compound  symmetry  case  method  remark  result
Si (silicon)  -  tin–tellurium defect pair (Sn_Si–Te_Si)  HSE06  -  net magnetic moment of the defect with charge +2 0 μ_B; net magnetic moment of the defect with charge +1 1 μ_B; net magnetic moment of the defect with charge 0 0 μ_B
BaPt5  P6/mmm  (10-11) surface, ending in half a plane of Pt over Pt and BaPt2  r2SCAN  -  vacuum work function 4.34 eV
As1 Mg1 P1 Si1  Cc  arsenic vacancy (V_As)  DD-RSH-CAM  -  (0/-) charge transition level above the VBM 1.30 eV; (0/-) charge transition level below the CBM 0.71 eV
Ge1 S4 Si1  I-4  germanium antisite on the silicon site (Ge_Si)  r²SCAN with HSE06 band edges  further charges may be stable  (+/0) charge transition level above the VBM 0.07 eV; (+/0) charge transition level below the CBM 3.50 eV
Sr2GeO4  P21/c  (010) surface, ending in half a plane of Sr over O, from the bulk band edges  HSE06  -  CBM depth below vacuum -0.02 eV
B2 ScRu(111) surface  -  outermost layer half a plane of Ru, subsurface Sc  r2SCAN  -  azimuthally averaged tensile surface stress 2.1 N/m
stannite Cu2CdSiTe4  I-42m  Si on Cu's site  r²SCAN+rVV10 with HSE06 band edges  -  number of unpaired electrons (q = +3) 0.00; number of unpaired electrons (q = +1) 0.00; number of unpaired electrons (q = 0) 1; number of unpaired electrons (q = -1) 0.00
Ag2TeS3  Cc  Ag on Te's site  HSE06  -  (-/2-) charge transition level above the VBM 1.58 eV; (-/2-) charge transition level below the CBM 0.69 eV; (2-/3-) charge transition level above the VBM 1.60 eV; (2-/3-) charge transition level below the CBM 0.67 eV
Ag6 Cr1 O8 Si1(001) surface  I41/amd  outermost layer 4 Ag, subsurface 4 O and, on the other side, outermost layer 4 O, subsurface Ag  r2SCAN  -  average surface formation energy 0.81 J m-2; average of the principal surface stresses (mean of both faces, tension positive) 0.2 N/m
pucherite (bismuth vanadate)  -  vanadium vacancy (Vac_V)  HSE06  -  (3+/2+) charge transition level above the VBM 0.42 eV; (3+/2+) charge transition level below the CBM 3.31 eV; (2+/+) charge transition level above the VBM 1.64 eV; (2+/+) charge transition level below the CBM 2.10 eV; (+/-) charge transition level above the VBM 1.80 eV; (+/-) charge transition level below the CBM 1.94 eV
Ca19 Sr1(001) surface  P4/mmm  outermost layer 2 Ca, subsurface 2 Ca, 2 Ca, 2 Ca, 2 Ca, 2 Ca, 2 Ca, 2 Ca and SrCa and, on the other side, outermost layer 2 Ca, subsurface SrCa  r2SCAN  -  average surface formation energy 0.49 J m-2; average of the principal surface stresses (mean of both faces, tension positive) 0.3 N/m
LiTaO3  Pnma  (010) surface, ending in half a plane of Li over O, from the bulk band edges  r2SCAN  -  ionisation energy 5.55 eV